Within DFT-r2SCAN, a silicon–carbon divacancy in beta-carborundum (in its lowest form at each charge) (remark: not checked against measurements) is found to have a relaxation volume for q = +1, E_F at the VBM of 0.4 Å³, an Ω_rel for q = +1 with E_F at the conduction-band minimum of 0.0 Å³, a minimum dE_f/dε over defect orientations for biaxial tensile strain in the (001) plane, q = +1, E_F at the VBM of -26 meV/%, a maximum dE_f/dε over defect orientations for biaxial tensile strain in the (001) plane, q = +1, E_F at the VBM of 1 meV/%, a rate of change of the formation energy with uniaxial-stress tensile strain along [110], q = +1, Fermi energy at the valence band edge, lowest value over orientations of -36 meV/% and a max. dE_f/dε over orientations (uniaxial stress ∥ [110], tensile ε > 0, q = +1, E_F = E_VBM) of 37 meV/%.
Within r2SCAN + a Boltzmann-Landauer line model, a polycrystalline bcc Mo interconnect line with no liner (trench twice as deep as wide, 295 K, diffuse walls, grains as long as the conductor is wide) (remark: not checked against measurements; some of the line model's inputs missed their lab checks; the comparison may favor copper; the grain boundaries' resistance may not be converged) is found to have a R_line/R_Cu (1 nm liner) in a 10 nm wide trench of 1.52, a R_line/R_Cu (1 nm liner) in a 20 nm wide trench of 2.03 and a R_line/R_Cu (1 nm liner) in a 50 nm wide trench of 2.55.
Within LAK on r2SCAN geometries, an O atom (bonded to 4 In; 3.59 Å from the defect) at an O vacancy (charge +2; the missing O was bonded to 3 In; nearest metals In at 1.9 Å, In at 2.1 Å, In at 2.6 Å, Zn at 2.9 Å and Zn at 3.3 Å) in a-In-Zn-O (cation ratio In:Zn = 1:1) (remark: such values missed their lab check; a learned potential made the glass) is found to have an oxygen-17 quadrupolar coupling C_Q of -2.40 MHz.
CH₃C(C)C(CH₂)CH₂* → CH₂CCH₂* + CH₃CC* on Al-terminated RuAl(100) was studied in r2SCAN+rVV10//rev-vdW-DF2 (remark: the same calculation in rev-vdW-DF2 missed its lab check), where its transition-state energy relative to the adsorbed reactant equals 2.04 eV.